Simulation summary

formula & case & theory & remark & result \\
\hline
Sn at the Σ3(111)[1$\bar{1}$0] coherent twin boundary in fcc Rh & substituting for Rh, 5.33 solute atoms per nm² & PBEsol + Landauer transport & the same calculation in r2SCAN missed its lab check on pure metals' clean boundaries; the solute hardly binds there; the solute's site lies off the boundary plane; may not be converged & specific resistance added to the clean boundary's 0.306 fΩ m²; specific resistance 0.384 fΩ m²; mean electron reflection probability 45.9 %; Landauer conductance per area 1.195 ×10¹⁵ S/m² \\
α-cristobalite SiO$_{2}$(101) surface with 4.9 single silanol groups/nm² & reaction O-SiHCl2* + NH3 → O-SiCl2(NH2)* + H2 (co-reactant's ligand exchange; following O-H* + SiHCl3 → O-SiHCl2* + HCl; the grafted Si is bonded to one O of the surface), 1.63 nm² cell & r2SCAN+rVV10 & - & length of the new Si-N bond in the product 1.70 Å; length of the new H-O bond in the product 0.98 Å \\
conversion of adsorbed CH$_{3}$CH$_{2}$OH and adsorbed fluorine into adsorbed CH$_{3}$CH$_{2}$O and adsorbed HF on Pt(111) & - & RPBE//rev-vdW-DF2 & not checked against measurements & reaction energy (each species adsorbed separately) 0.06 eV \\
coherent rutile TiO$_{2}$/ZrO$_{2}$ multilayer with periodic (101) stacking & 3 and 1 cation planes in turn, stress-free, space group P21/c, the ideal rutile cell's axes & PBEsol & the same calculation in PBEsol on the r2SCAN+rVV10 structure missed its lab check; the rutile cell can't hold a distortion that may lower it & optical permittivity along a 6.46; optical permittivity along b 6.65; optical permittivity along c 7.60 \\
bixbyite Y$_{2}$O$_{3}$ & Hf incorporated on the Y sublattice, on the Y site with 6 O neighbours at a mean 2.28 Å, net spin 1 μB at charge 0 and 0 μB at charge -1, in a metastable form at charge 0 & DD-r2SCAN & a lower electronic state was found; such barriers missed their lab check, and real ones can be far lower & classical capture barrier from the configuration-coordinate curves (electron capture at charge 0) 0.06 eV; Marcus capture barrier (electron capture at charge 0) 0.06 eV \\
ZrSSe-on-SnS$_{2}$ heterobilayer at a fractional upper-layer shift of 7/12 of the long unit-cell diagonal from the AbC CaB registry, ZrSSe ordered S-Zr-Se bottom to top & sites lettered from the bottom, anions in capitals, strained to a common lattice, AbC AbC is at 1/3 & r2SCAN+rVV10 & not checked against measurements & energy relative to AbC AbC stacking 19.67 meV per unit cell; interlayer spacing between the facing atomic planes 3.150 Å; electrostatic potential step (vacuum above minus below) -18.1 mV \\
SiFCH$_{3}$* → CH$_{3}$* + SiF* on the Si-terminated HfSi(210) surface (b < c < a) & - & harmonic transition-state theory on r2SCAN+rVV10//rev-vdW-DF2 & the same calculation in rev-vdW-DF2 missed its lab check on barriers & log10 of the forward rate constant in s⁻¹ (200 °C) -1.8; log10 of the forward rate constant in s⁻¹ (300 °C) 0.8; log10 of the forward rate constant in s⁻¹ (400 °C) 2.6; log10 of the backward rate constant in s⁻¹ (300 °C, per site at unit coverages) 10.2 \\
zinc blende GaN co-doped with 25% Zn and 8.33% W on the cation sites & stress-free, one quasi-random Ga32Zn12W4N48 cell & r2SCAN & not checked against measurements & lattice constant a 4.550 Å \\
the reaction SiICH3* → CH3* + SiI* on Si/Ti-terminated C54-TiSi2(131) (axes a < b < c) & - & r2SCAN+rVV10//rev-vdW-DF2 & the same calculation in rev-vdW-DF2 missed its lab check & activation barrier from the adsorbed reactant 1.47 eV \\
amorphous Ga-Zn-O with Ga:Zn = 5:1 & O atom (bonded to 2 Ga and 1 Zn; 2.27 Å from the defect) at interstitial H (charge -1; as a hydroxyl; nearest metals Ga at 2.4 Å, Ga at 2.6 Å, Zn at 2.7 Å, Ga at 3.0 Å and Ga at 3.2 Å) & r2SCAN & not checked against measurements; a learned potential made the glass; metals trap two of the electrons; includes a lasting rearrangement of the glass; without the cell's charged background, about 0.2 eV higher per unit of positive charge; with the core hole its sign may differ & initial-state O 1s binding-energy shift (relative to its element's mean in the defect-free film) -0.74 eV; initial-state O 1s binding-energy shift (relative to the same atom without the defect) -0.36 eV \\
amorphous In-Zn-O with In:Zn = 1:5 & Zn atom (bonded to 4 O; 2.90 Å from the defect) at interstitial H (charge +1; as a hydroxyl; nearest metals Zn at 2.2 Å, Zn at 2.4 Å, Zn at 2.6 Å, Zn at 2.7 Å and In at 2.8 Å) & LAK on r2SCAN geometries & such values missed their lab check; a learned potential made the glass & quadrupole coupling C_Q of ⁶⁷Zn -21.1 MHz \\
Si & substitutional Pd impurity complexed with interstitial H, in its lowest form at each charge & HSE06 & it may have changed its form & change in formation energy at +2% biaxial strain in the (001) plane in the most favourable orientation (charge 0) -283 meV \\
hexagonal La$_{2}$O$_{3}$ & F incorporated on the O sublattice complexed with Zr incorporated on the La sublattice, charge -1, spin 1/2, on the O site with 6 La at a mean 2.73 Å, about C1 symmetry, nucleus: La with 7 O at 2.30 to 2.92 Å, 3.68 Å from the atom with the most spin & HSE06 & the cell is far too small for this state & net spin on the atom (in its Voronoi cell) 0.089 electrons; net s spin on the atom (in its PAW sphere) 0.001 electrons; net p spin on the atom (in its PAW sphere) 0.004 electrons; net d spin on the atom (in its PAW sphere) 0.035 electrons; net f spin on the atom (in its PAW sphere) 0.008 electrons \\
atomic F adsorbed on Al/Ir-terminated IrAl(110) precovered with 11.7 F per nm² & 1.02 nm² cell & rev-vdW-DF2 & the surface itself rearranges; the layer rearranges into a lower form than its reference; an adsorbed state may be short-lived; the layer has a lower arrangement that the search missed; may include a further rebuilding of the surface & net Bader charge on the adsorbate -0.90 e; work function change on adsorption -0.03 eV; highest harmonic wavenumber of the adsorbate 403 cm-1 \\
hexagonal BN & B on the N site complexed with O incorporated on the N sublattice, at the measured lattice, charge 0, spin 1/2, about C1 symmetry, nucleus: B with 2 N at 1.45 Å and 1 B at 1.58 Å, 1.58 Å from the atom with the most spin & HSE06 & in a test radical the isotropic part was over 25% off the all-electron value & principal ¹¹B hyperfine value (smallest in size) -6.94 MHz; principal ¹¹B hyperfine value (middle in size) -18.1 MHz; principal ¹¹B hyperfine value (largest in size) -20.2 MHz; core-polarization part of the isotropic ¹¹B hyperfine coupling -4.11 MHz \\
gaseous PbF & name: lead monofluoride & G0W0@ωB97X-D3(BJ)//ωB97X-D3(BJ) & not checked against measurements & binding energy of occupied level 7 (counted from the highest, with levels of like energy grouped) 16.7 eV; binding energy of occupied level 8 (counted from the highest, with levels of like energy grouped) 33.6 eV \\